Relaxed structures from a DFT study of these cases:
- N on O's site with added H near the interface of amorphous Al2O3 on amorphous InGa3Zn2O8
- N on O's site near the interface of amorphous Al2O3 on amorphous InGa3Zn2O8

They can include metastable forms and reference structures, such as a clean host or a free molecule. Learned potentials proposed many of the starting structures, and made any amorphous part.

A periodic cell (Al52Ga30HIn10NO157Zn20, charge +5, net moment 1 μB), relaxed in r2SCAN:
271
Lattice="11 0 0 0 11 0 0 0 25.3497" pbc="T T T"
O 7.871 9.384 0.195
Ga 8.292 3.903 0.255
O 0.298 9.879 0.278
In 2.542 3.852 0.392
O 5.509 7.086 0.398
Zn 7.503 0.316 0.647
Zn 3.657 0.643 0.698
Ga 5.54 5.207 0.931
Ga 9.587 9.096 0.91
Ga 3.411 7.265 1.016
O 8.883 5.485 1.076
O 5.929 3.232 1.179
O 3.678 5.399 1.197
In 10.945 6.174 1.238
O 1.508 7.689 1.212
O 9 2.84 1.611
O 0.407 1.003 1.744
O 3.062 2.282 1.667
Zn 10.942 2.876 1.673
O 3.301 10.096 1.763
Zn 1.464 9.641 1.893
O 8.984 10.558 2.115
O 6.26 0.392 2.168
O 0.72 4.49 2.344
O 9.83 7.787 2.305
Ga 6.032 2.131 2.619
Zn 8.249 6.416 2.699
O 6.003 5.55 2.765
O 3.957 7.779 2.76
O 7.189 8.032 2.931
Ga 10.303 0.394 3.091
Zn 8.689 3.686 3.266
Ga 2.812 2.037 3.443
Ga 5.619 7.299 3.401
In 7.284 10.026 3.405
Ga 3.881 9.919 3.472
O 0.357 9.832 3.568
O 4.635 2.609 3.852
Zn 4.721 4.637 3.853
O 0.911 6.761 3.918
Ga 10.65 8.093 3.937
O 7.238 2.497 3.981
Ga 1.231 4.864 4.069
O 2.898 0.392 4.173
O 9.973 1.831 4.245
O 8.72 5.282 4.259
Zn 2.761 7.179 4.277
O 5.447 9.794 4.415
O 1.728 2.985 4.558
O 3.087 5.26 4.705
O 2.989 8.926 5.027
Zn 1.594 10.318 5.042
O 8.53 10.702 4.966
Ga 8.29 1.548 5.204
O 5.242 7.245 5.226
Ga 5.472 2.526 5.544
O 5.882 4.337 5.629
O 9.948 8.049 5.613
Zn 10.741 2.897 5.727
O 0.481 4.73 5.819
Ga 4.659 8.88 5.976
In 7.815 5.011 6.138
O 6.651 1.294 6.254
Zn 4.823 5.871 6.45
O 8.777 2.924 6.467
In 2.415 3.93 6.498
Zn 10.637 6.349 6.498
O 0.588 10.4 6.641
O 4.008 2.485 6.726
In 8.957 9.556 6.665
O 4.484 10.468 7.013
O 6.951 9.165 7.235
O 0.909 2.463 7.354
O 1.155 7.142 7.413
Ga 6.264 10.86 7.397
Zn 1.7 0.699 7.461
O 9.085 5.838 7.501
Ga 0.772 8.867 7.691
O 3.594 5.141 7.797
O 6.258 6.026 7.789
O 4.173 8.046 7.811
O 8.661 0.264 8.109
Ga 4.385 1.928 8.428
In 7.904 2.249 8.351
Zn 2.734 6.799 8.407
O 10.038 8.975 8.436
Ga 3.792 9.782 8.67
O 6.028 1.156 8.777
In 6.112 7.847 8.847
O 3.044 0.765 8.853
O 1.982 9.441 8.919
Ga 5.386 4.838 9.011
Ga 0.192 2.675 9.055
O 7.027 3.946 9.164
Zn 8.671 5.083 9.191
O 9.514 3.215 9.528
O 4.361 3.294 9.672
O 1.389 3.939 9.697
O 5.343 9.674 9.718
O 0.063 0.933 9.792
Ga 9.47 7.98 9.836
Ga 9.458 10.951 9.783
O 7.715 7.589 10.139
Zn 1.704 0.009 10.205
O 5.062 6.212 10.263
O 9.931 6.292 10.418
Zn 6.218 0.202 10.561
Ga 2.82 3.252 10.642
O 2.092 6.893 10.611
O 8.114 0.924 10.723
O 9.865 9.496 10.985
In 0.612 5.342 11.119
O 2.778 9.891 11.318
Ga 3.711 6.239 11.431
O 2.345 1.693 11.479
In 9.058 2.595 11.628
Zn 8.102 6.515 11.718
Ga 2.062 8.368 11.855
O 5.667 3.8 11.963
O 3.007 4.59 11.954
O 10.962 3.479 12.088
O 8.213 4.661 12.097
O 5.281 0.828 12.201
Zn 3.509 0.198 12.492
Ga 0.984 1.578 12.76
O 3.517 7.515 12.777
Ga 9.88 9.191 12.818
N 5.226 3.229 12.857
O 10.19 1.123 12.954
O 8.344 8.059 13.016
O 0.581 8.349 13.013
O 0.658 5.727 13.237
O 7.725 2.47 13.548
O 1.873 0.136 13.608
Ga 6.356 1.211 13.614
Zn 3.338 3.832 13.706
Al 0.287 4.117 13.782
Al 8.13 4.222 13.767
O 1.579 2.866 13.984
Al 0.655 7.099 14.317
Ga 7.201 8.778 14.275
O 6.812 10.556 14.361
O 9.699 4.11 14.506
Al 3.775 7.56 14.548
O 9.75 9.959 14.501
Ga 9.748 0.838 14.747
O 7.437 5.571 14.702
O 4.177 5.721 14.828
O 5.733 7.71 14.932
O 3.451 9.317 15.08
O 2.141 6.93 15.22
Al 2.085 10.533 15.231
O 5.654 1.62 15.355
O 10.258 7.322 15.384
Al 5.809 5.861 15.513
H 7.472 2.706 15.721
O 3.271 3.512 15.685
O 10.766 2.038 15.817
O 0.885 4.409 15.786
Al 8.646 6.585 15.799
Al 1.593 2.564 15.892
Al 2.589 5.297 15.899
O 8.096 8.364 15.978
O 8.464 0.618 16.072
Al 10.062 9.027 16.072
O 0.772 9.671 16.084
Al 6.677 0.306 16.152
O 2.434 1.012 16.16
Al 10.104 3.796 16.256
Al 4.738 2.777 16.394
O 8.06 3.095 16.387
O 5.761 4.245 16.48
Al 4.15 9.369 16.716
O 9.107 5.228 16.834
O 5.814 9.891 16.751
O 6.879 6.404 17.003
Al 6.42 8.192 16.978
Al 7.364 4.593 17.217
O 4.447 7.696 17.202
Al 8.537 1.695 17.544
O 2.854 5.409 17.642
O 2.978 10.114 17.668
O 6.828 1.262 17.784
O 1.515 2.729 17.835
O 4.311 1.95 17.917
Al 1.244 9.539 17.858
O 9.835 3.142 18.04
Al 2.753 0.907 18.102
O 10.314 9.035 18.057
O 1.564 7.806 18.178
Al 3.184 7.059 18.324
O 0.988 0.234 18.48
Al 1.667 4.394 18.514
O 0.247 5.413 18.498
O 9.533 0.756 18.593
Al 0.024 1.809 18.61
O 7.002 8.402 18.607
O 7.625 4.746 18.949
Al 9.548 4.886 18.945
Al 10.954 7.207 18.911
O 9.197 6.733 19.012
Al 5.653 1.625 19.064
Al 7.453 6.737 19.061
Al 9.604 10.181 19.371
O 4.729 9.113 19.755
Al 6.429 9.63 19.843
O 3.042 0.653 19.917
O 3.604 6.7 19.977
O 6.114 6.336 20.13
O 6.243 2.86 20.184
O 2.112 4.211 20.209
O 6.005 0.4 20.266
O 0.553 1.913 20.276
O 8.144 10.005 20.252
Al 1.229 0.135 20.417
O 1.982 9.44 20.41
Al 6.238 4.604 20.603
O 0.315 7.245 20.635
O 9.898 4.607 20.658
Al 3.638 10.099 20.757
O 10.611 10.334 20.762
Al 5.028 7.614 20.941
Al 3.105 5.433 21.055
Al 1.443 2.945 21.314
O 4.537 4.473 21.447
O 6.464 8.67 21.446
Al 6.798 1.62 21.524
Al 0.172 5.691 21.606
Al 1.74 8.043 21.564
O 3.597 8.415 21.942
O 8.431 2.341 21.961
O 7.315 4.862 22.03
Al 7.838 9.613 21.963
Al 8.968 4.178 22.126
O 1.927 6.214 22.084
O 1.24 0.297 22.224
O 2.789 2.413 22.339
O 0.534 3.954 22.408
O 4.084 10.924 22.415
Al 10.797 10.191 22.57
O 7.129 0.102 22.698
Al 4.285 3.245 22.678
O 5.759 2.32 22.823
O 9.859 5.925 22.806
O 5.167 6.657 22.793
O 9.277 9.052 22.769
Al 2.655 0.762 23.048
O 0.89 8.765 23.037
Al 6.623 5.832 23.351
Al 4.262 8.004 23.52
Al 5.502 10.854 23.496
Al 8.863 1.74 23.582
Al 9.36 7.43 23.55
O 10.168 0.559 23.868
O 9.373 3.581 23.946
O 7.643 7.155 23.951
Al 0.137 3.964 24.095
O 5.497 9.177 24.094
O 4.191 3.494 24.418
O 2.23 0.5 24.701
Al 5.823 2.583 24.748
O 6.662 4.622 24.715
O 2.95 7.954 24.657
Al 1.122 8.351 24.79
O 5.235 0.855 24.926
O 7.628 1.938 24.854
O 0.983 5.177 25.009
O 10.344 7.671 25
Al 6.671 8.217 25.03
O 0.671 2.601 25.087
Al 0.534 0.735 25.241

A periodic cell (Al52Ga30HIn10NO157Zn20, charge +5, net moment 1 μB), relaxed in r2SCAN:
271
Lattice="11 0 0 0 11 0 0 0 25.3497" pbc="T T T"
Ga 8.307 3.89 0.226
O 7.859 9.382 0.208
O 0.311 9.881 0.281
In 2.569 3.849 0.36
O 5.531 7.092 0.427
Zn 7.435 0.307 0.612
Zn 3.673 0.648 0.693
Ga 5.563 5.208 0.93
Ga 9.588 9.106 0.903
Ga 3.429 7.26 1.008
O 8.883 5.473 1.061
O 5.94 3.236 1.177
O 3.696 5.391 1.194
In 10.944 6.179 1.223
O 1.521 7.685 1.213
O 9.043 2.818 1.563
Zn 10.985 2.887 1.635
O 0.434 1.01 1.731
O 3.077 2.294 1.67
O 3.307 10.118 1.784
Zn 1.475 9.632 1.89
O 8.988 10.554 2.12
O 6.261 0.409 2.188
O 9.835 7.789 2.3
O 0.695 4.508 2.36
Ga 6.046 2.152 2.629
Zn 8.252 6.416 2.666
O 6.008 5.55 2.78
O 3.962 7.778 2.759
O 7.208 8.022 2.992
Ga 10.317 0.403 3.059
Zn 8.752 3.66 3.209
Ga 2.808 2.044 3.441
Ga 5.62 7.301 3.41
In 7.286 10.029 3.398
Ga 3.879 9.95 3.49
O 0.361 9.84 3.566
Zn 4.696 4.65 3.835
O 4.638 2.623 3.869
Ga 10.639 8.109 3.935
O 7.267 2.532 3.975
O 0.907 6.78 3.959
Ga 1.212 4.884 4.075
O 2.892 0.413 4.203
O 9.979 1.819 4.237
O 8.796 5.261 4.194
Zn 2.766 7.189 4.262
O 5.446 9.806 4.429
O 1.722 2.991 4.562
O 3.077 5.263 4.71
O 2.976 8.937 5.027
O 8.498 10.706 4.984
Zn 1.577 10.325 5.052
Ga 8.291 1.55 5.192
O 5.215 7.256 5.237
Ga 5.456 2.552 5.565
O 5.906 4.355 5.642
O 9.945 8.072 5.621
Zn 10.776 2.874 5.703
O 0.477 4.733 5.832
In 7.884 4.931 6.028
Ga 4.637 8.892 5.978
O 6.641 1.322 6.254
O 8.796 2.904 6.468
In 2.42 3.948 6.487
Zn 4.892 5.879 6.477
Zn 10.619 6.361 6.481
In 8.929 9.569 6.675
O 0.562 10.395 6.652
O 4.013 2.523 6.766
O 4.44 10.483 7.014
O 6.918 9.203 7.262
O 0.913 2.48 7.369
O 9.039 5.829 7.437
Ga 6.214 10.893 7.375
Zn 1.659 0.695 7.49
O 1.094 7.129 7.489
Ga 0.72 8.866 7.716
O 3.613 5.145 7.809
O 4.141 8.071 7.83
O 6.239 6.065 7.883
O 8.674 0.286 8.12
In 7.892 2.25 8.365
Zn 2.728 6.798 8.357
Ga 4.353 1.965 8.476
O 9.982 8.962 8.45
Ga 3.755 9.807 8.677
O 5.994 1.174 8.777
O 3.015 0.79 8.877
In 6.078 7.896 8.873
O 1.942 9.468 8.92
Ga 0.155 2.702 9.045
Ga 5.342 4.855 9.039
Zn 8.548 5.116 9.117
O 6.963 3.924 9.175
O 9.493 3.273 9.527
O 4.289 3.323 9.748
O 1.356 3.974 9.728
O 5.29 9.703 9.748
O 0.057 0.966 9.797
Ga 9.445 10.993 9.808
Ga 9.365 8.039 9.879
Zn 1.679 0.015 10.223
O 7.624 7.651 10.226
O 5.077 6.196 10.34
O 9.787 6.314 10.39
Zn 6.212 0.226 10.557
O 8.096 0.98 10.703
Ga 2.734 3.243 10.679
O 2.071 6.843 10.688
O 9.841 9.526 11.005
In 0.435 5.372 11.055
O 2.748 9.871 11.313
O 2.342 1.69 11.531
Ga 3.743 6.333 11.478
In 9.039 2.652 11.654
Zn 8 6.466 11.757
Ga 2.03 8.362 11.894
O 5.625 3.783 11.962
O 10.93 3.569 12.1
O 3.035 4.62 12.137
O 5.275 0.839 12.206
O 8.127 4.635 12.215
Zn 3.547 0.113 12.514
H 2.229 5.035 12.623
Ga 0.999 1.463 12.822
N 5.244 3.137 12.834
O 3.516 7.556 12.835
Ga 9.85 9.156 12.834
O 10.2 1.143 12.936
O 8.324 8.033 13.019
O 0.528 8.258 12.987
O 0.932 5.655 13.215
O 7.792 2.384 13.528
O 1.909 0.043 13.615
Ga 6.378 1.193 13.629
Zn 3.46 3.419 13.799
Al 0.326 4.096 13.832
Al 8.098 4.136 13.916
O 1.603 2.8 13.968
Al 0.697 7.055 14.331
Ga 7.207 8.766 14.292
O 6.803 10.534 14.344
O 9.733 4.226 14.498
O 9.756 9.973 14.475
Al 3.807 7.57 14.631
Ga 9.67 0.866 14.727
O 7.43 5.561 14.762
O 4.205 5.742 14.892
O 5.759 7.722 14.986
O 3.48 9.33 15.12
O 5.558 1.564 15.307
O 2.162 6.941 15.255
O 10.268 7.319 15.33
Al 2.097 10.511 15.277
Al 5.821 5.842 15.598
O 3.312 3.469 15.715
O 0.941 4.396 15.73
O 10.736 2.062 15.769
Al 8.669 6.576 15.794
Al 1.562 2.569 15.931
Al 2.642 5.276 15.878
O 8.128 8.357 15.978
Al 6.656 0.334 16.142
O 8.452 0.541 16.078
Al 10.051 9.033 16.057
O 0.764 9.655 16.082
O 2.39 1.015 16.158
O 8.191 3.129 16.331
Al 9.973 3.76 16.263
Al 4.802 2.751 16.433
O 5.78 4.228 16.53
Al 4.161 9.394 16.771
O 5.825 9.909 16.77
O 9.158 5.292 16.877
Al 6.434 8.2 16.965
O 6.883 6.405 17.052
Al 7.434 4.506 17.19
O 4.428 7.707 17.203
Al 8.504 1.747 17.448
O 2.856 5.4 17.63
O 6.785 1.343 17.726
O 2.949 10.143 17.668
O 1.527 2.721 17.845
O 4.291 1.938 17.935
Al 1.217 9.551 17.864
Al 2.719 0.938 18.112
O 9.922 3.206 18.086
O 10.299 9.06 18.053
O 1.553 7.826 18.193
Al 3.162 7.053 18.309
O 0.95 0.246 18.491
Al 1.662 4.401 18.508
O 0.279 5.459 18.536
O 9.478 0.816 18.567
Al 10.99 1.835 18.64
O 7.001 8.411 18.598
O 7.638 4.732 18.946
Al 9.573 4.906 18.94
Al 10.942 7.231 18.935
Al 7.445 6.719 19
O 9.193 6.748 19.042
Al 5.653 1.637 19.057
Al 9.59 10.233 19.344
O 4.724 9.13 19.734
Al 6.432 9.634 19.824
O 3.018 0.661 19.926
O 3.607 6.704 19.96
O 6.124 6.344 20.113
O 6.013 0.404 20.246
O 6.246 2.859 20.186
O 2.138 4.202 20.197
O 8.142 10.016 20.239
O 0.548 1.918 20.297
Al 1.217 0.144 20.421
O 1.971 9.449 20.416
Al 6.274 4.612 20.562
O 9.915 4.621 20.665
O 0.303 7.27 20.661
Al 3.63 10.105 20.743
O 10.591 10.36 20.754
Al 5.031 7.62 20.906
Al 3.122 5.433 21.038
Al 1.462 2.953 21.305
O 4.559 4.479 21.437
O 6.452 8.684 21.436
Al 6.809 1.618 21.506
Al 0.18 5.697 21.602
Al 1.742 8.044 21.559
O 3.601 8.416 21.923
Al 7.843 9.609 21.941
O 8.44 2.337 21.951
O 7.329 4.859 22.017
Al 8.977 4.171 22.11
O 1.942 6.216 22.067
O 1.237 0.29 22.233
O 2.803 2.41 22.333
O 0.565 3.964 22.404
O 4.09 10.923 22.409
Al 10.795 10.186 22.558
O 7.145 0.1 22.691
Al 4.304 3.242 22.653
O 5.766 2.3 22.817
O 9.884 5.916 22.829
O 5.172 6.657 22.803
O 9.277 9.049 22.763
Al 2.661 0.761 23.037
O 0.894 8.764 23.04
Al 6.631 5.827 23.331
Al 9.369 7.428 23.543
Al 4.264 8.011 23.498
Al 5.513 10.855 23.478
Al 8.868 1.73 23.568
O 10.173 0.553 23.872
O 9.39 3.57 23.932
O 7.65 7.151 23.944
Al 0.148 3.975 24.08
O 5.499 9.178 24.088
O 4.207 3.482 24.401
O 2.252 0.5 24.698
Al 5.837 2.585 24.733
O 6.668 4.619 24.704
O 2.964 7.956 24.654
O 7.633 1.945 24.842
Al 1.131 8.354 24.786
O 5.272 0.841 24.936
O 0.996 5.175 25.016
O 10.345 7.68 25.002
Al 6.673 8.212 25.012
O 0.699 2.605 25.065
Al 0.548 0.734 25.224

A periodic cell (Al52Ga30HIn10NO157Zn20, charge +5, net moment 1 μB), relaxed in r2SCAN:
271
Lattice="11 0 0 0 11 0 0 0 25.3497" pbc="T T T"
O 7.869 9.402 0.208
Ga 8.296 3.926 0.258
O 0.311 9.91 0.301
In 2.552 3.862 0.377
O 5.514 7.106 0.411
Zn 7.474 0.329 0.626
Zn 3.68 0.658 0.693
Ga 5.544 5.22 0.926
Ga 9.591 9.123 0.921
Ga 3.42 7.275 1.016
O 8.893 5.503 1.09
O 5.925 3.244 1.17
O 3.683 5.407 1.201
In 10.954 6.198 1.246
O 1.519 7.712 1.228
O 8.99 2.861 1.622
O 3.075 2.297 1.662
Zn 10.932 2.906 1.672
O 0.42 1.038 1.755
O 3.315 10.117 1.766
Zn 1.478 9.662 1.905
O 8.986 10.576 2.129
O 6.255 0.398 2.168
O 9.833 7.808 2.317
O 0.715 4.509 2.354
Ga 6.028 2.141 2.607
Zn 8.26 6.441 2.704
O 6.003 5.553 2.765
O 3.96 7.79 2.764
O 7.189 8.043 2.943
Ga 10.313 0.411 3.086
Zn 8.666 3.719 3.265
Ga 2.806 2.038 3.432
Ga 5.621 7.298 3.399
In 7.284 10.037 3.407
Ga 3.887 9.932 3.476
O 0.361 9.846 3.572
O 4.63 2.61 3.846
Zn 4.706 4.637 3.833
O 0.901 6.764 3.936
Ga 10.652 8.11 3.948
O 7.232 2.503 3.977
Ga 1.226 4.865 4.078
O 2.895 0.399 4.179
O 9.977 1.829 4.256
O 8.711 5.303 4.273
Zn 2.752 7.182 4.259
O 5.446 9.805 4.429
O 1.73 2.983 4.559
O 3.085 5.264 4.71
O 2.976 8.928 5.022
Zn 1.589 10.331 5.048
O 8.512 10.705 4.99
Ga 8.29 1.556 5.189
O 5.243 7.245 5.225
Ga 5.468 2.53 5.534
O 5.872 4.337 5.62
O 9.96 8.061 5.629
Zn 10.736 2.889 5.739
O 0.48 4.715 5.829
Ga 4.635 8.865 5.969
In 7.795 5.029 6.144
O 6.652 1.303 6.256
Zn 4.802 5.862 6.432
O 8.77 2.929 6.46
In 2.412 3.907 6.497
Zn 10.631 6.34 6.489
O 0.559 10.387 6.638
O 4.01 2.47 6.727
In 8.975 9.577 6.687
O 4.465 10.449 7.013
O 6.97 9.174 7.26
O 0.899 2.435 7.374
O 1.166 7.113 7.399
Ga 6.241 10.85 7.357
Zn 1.693 0.668 7.468
O 9.088 5.83 7.507
Ga 0.754 8.832 7.664
O 3.596 5.117 7.798
O 6.255 6.009 7.766
O 4.17 8.023 7.805
O 8.697 0.274 8.168
In 7.897 2.247 8.32
Ga 4.38 1.908 8.429
Zn 2.732 6.774 8.406
O 10.034 8.914 8.434
Ga 3.783 9.75 8.672
O 6.03 1.133 8.76
In 6.12 7.823 8.838
O 3.041 0.746 8.859
O 1.963 9.441 8.876
Ga 5.375 4.822 8.991
Ga 0.186 2.656 9.075
O 7.021 3.934 9.159
Zn 8.663 5.072 9.187
O 9.5 3.192 9.541
O 4.364 3.276 9.672
O 1.378 3.929 9.712
O 5.334 9.627 9.715
Ga 9.457 7.939 9.839
O 0.047 0.938 9.881
Ga 9.438 10.957 9.855
O 7.712 7.492 10.141
O 5.048 6.193 10.242
Zn 1.681 10.969 10.19
Zn 6.221 0.151 10.505
O 9.926 6.256 10.465
Ga 2.823 3.244 10.637
O 2.086 6.869 10.628
O 8.085 0.881 10.832
O 9.849 9.461 10.989
In 0.621 5.316 11.166
O 2.793 9.833 11.258
Ga 3.717 6.224 11.429
O 2.348 1.685 11.467
In 9.065 2.602 11.64
Zn 8.141 6.426 11.745
Ga 2.07 8.342 11.874
O 5.679 3.775 11.971
O 3.008 4.577 11.962
O 5.249 0.785 12.124
O 10.982 3.454 12.122
O 8.214 4.57 12.196
Zn 3.47 0.181 12.415
Ga 0.962 1.595 12.729
O 3.525 7.481 12.793
Ga 9.879 9.148 12.819
N 5.235 3.206 12.863
O 10.166 1.151 12.983
O 8.34 8.018 13.004
O 0.585 8.317 13.021
O 0.6 5.693 13.284
Ga 6.435 1.094 13.427
O 1.815 0.071 13.499
O 7.678 2.382 13.627
Zn 3.346 3.843 13.72
Al 0.278 4.079 13.859
Al 8.124 4.116 13.881
O 1.591 2.834 13.995
Al 0.647 7.079 14.34
Ga 7.194 8.709 14.268
O 6.706 10.497 14.308
O 9.725 9.954 14.472
O 9.698 3.965 14.586
Al 3.789 7.508 14.571
O 7.485 5.545 14.729
Ga 9.753 0.838 14.771
O 4.209 5.681 14.866
O 5.736 7.658 14.935
O 3.415 9.272 15.073
Al 2.068 10.501 15.127
O 2.144 6.883 15.217
H 4.401 1.023 15.292
O 5.302 1.452 15.337
O 10.255 7.349 15.393
Al 5.859 5.798 15.534
O 3.296 3.515 15.689
O 0.899 4.349 15.816
Al 8.655 6.589 15.837
O 2.6 0.986 15.945
O 10.805 1.931 15.916
Al 1.637 2.505 15.884
Al 2.573 5.263 15.924
O 8.383 0.474 16.014
O 8.072 8.357 15.97
O 0.753 9.721 16.044
Al 6.596 0.185 16.078
Al 10.037 9.051 16.061
Al 10.069 3.72 16.375
Al 4.721 2.857 16.493
O 5.893 4.152 16.46
O 8.348 3.05 16.742
Al 4.063 9.334 16.74
O 5.732 9.81 16.679
O 9.169 5.286 16.882
O 6.867 6.371 17.018
Al 6.35 8.137 16.963
O 4.367 7.661 17.193
Al 7.488 4.506 17.275
Al 8.359 1.497 17.455
O 6.679 1.107 17.699
O 2.761 5.368 17.658
O 2.969 10.218 17.663
O 1.708 2.591 17.8
Al 1.237 9.631 17.805
O 4.312 2.007 17.971
O 10.287 9.154 18.037
Al 2.756 0.991 18.175
O 10.468 3.503 18.182
O 1.565 7.944 18.2
Al 3.089 7.02 18.312
O 0.955 0.253 18.503
Al 1.42 4.357 18.45
O 9.494 0.939 18.602
Al 0.071 1.862 18.602
O 0.313 5.719 18.581
O 6.942 8.415 18.576
O 7.695 4.815 18.999
Al 9.648 5.068 18.954
O 9.181 6.88 19.046
Al 10.939 7.405 18.988
Al 5.641 1.615 19.08
Al 7.444 6.765 19.062
Al 9.612 10.31 19.363
O 4.714 9.149 19.758
Al 6.418 9.641 19.824
O 3.589 6.723 19.95
O 3.047 0.685 19.951
O 6.296 2.872 20.139
O 2.028 4.211 20.145
O 6.101 6.353 20.123
O 8.139 10.045 20.201
O 6.011 0.416 20.282
O 0.569 1.914 20.284
Al 1.227 0.166 20.452
O 1.983 9.493 20.483
Al 6.271 4.625 20.579
O 9.916 4.72 20.67
O 0.266 7.387 20.723
Al 3.64 10.125 20.78
O 10.588 10.399 20.776
Al 5.012 7.624 20.92
Al 3.069 5.412 20.957
Al 1.422 2.981 21.311
O 4.524 4.477 21.38
O 6.479 8.68 21.419
Al 6.824 1.647 21.524
Al 0.167 5.763 21.605
Al 1.749 8.079 21.599
Al 7.849 9.638 21.927
O 8.459 2.369 21.965
O 7.332 4.877 22.026
O 1.93 6.219 22.029
O 3.613 8.418 21.951
Al 9.001 4.216 22.122
O 1.224 0.339 22.258
O 2.781 2.455 22.334
O 0.503 3.971 22.411
O 4.079 10.95 22.428
Al 10.796 10.221 22.588
O 7.133 0.118 22.681
Al 4.287 3.285 22.651
O 5.768 2.363 22.799
O 5.183 6.654 22.806
O 9.276 9.083 22.766
O 9.883 5.952 22.851
Al 2.654 0.805 23.055
O 0.901 8.805 23.073
Al 6.645 5.847 23.347
Al 4.276 7.997 23.526
Al 5.509 10.86 23.484
Al 8.883 1.78 23.593
Al 9.368 7.466 23.561
O 10.169 0.583 23.896
O 9.375 3.611 23.965
O 7.654 7.174 23.96
Al 0.136 4.009 24.1
O 5.504 9.187 24.089
O 4.2 3.518 24.4
O 2.242 0.543 24.712
Al 5.832 2.609 24.727
O 6.672 4.642 24.718
O 2.958 7.961 24.662
O 7.631 1.959 24.849
Al 1.131 8.381 24.812
O 5.256 0.872 24.913
O 0.999 5.21 25.017
O 10.345 7.709 25.018
Al 6.676 8.232 25.031
O 0.672 2.639 25.094
Al 0.543 0.767 25.25
